| formula | space group | system | functional | remark | result |
|---|---|---|---|---|---|
| MoPdGe | P-62m | - | MACE-MPA-0 (machine-learned potential) | doubtful: it relaxed to a cell whose proportions differ from the given one's by over 8%; without LO-TO splitting | highest zone-center phonon 241 cm-1 |
| titanium bismuth aluminum oxide (TiBi₂AlO₆) | R3̄, no. 148 | (0001) biaxial strain, ε = -1.2% | DFT (LDA) | - | density of states within about 0.2 eV of the Fermi level 0.332 states/eV per atom |